Crystal	Space group	System	Functional	Remark	Ballistic conductance per width [G₀/nm]	Ballistic conductance per cross-sectional area [×10¹⁵ S/m²]	Ratio to the bulk's ballistic conductance per area	Ratio to the bulk's conductivity (at the same constant relaxation time)
Os$_2$Al$_3$	I4/mmm, No. 139	freestanding (101) thin film (t = 3.09 nm), 51 atomic planes thick, aluminum outermost on each side, initially 0.59 Å from the aluminum plane beneath, conduction along [010] at 300 K	PBEsol + non-self-consistent spin-orbit coupling on rescaled r²SCAN geometries	not checked against measurements; functionals differ widely on its moments; run without spin, though it may be magnetic	20.9	0.524	0.927	0.746